Calculated properties

NdAuPb (space group P6_3/mmc)
functional: DFT (r2SCAN)
Im ε_inter at ħω = 3 eV: 14
Im ε_inter at ħω = 5 eV: 8.8

SrCu3Al2 (space group Cmcm)
functional: DFT (r2SCAN)
Im ε_inter at ħω = 3 eV: 12
Im ε_inter at ħω = 5 eV: 4.8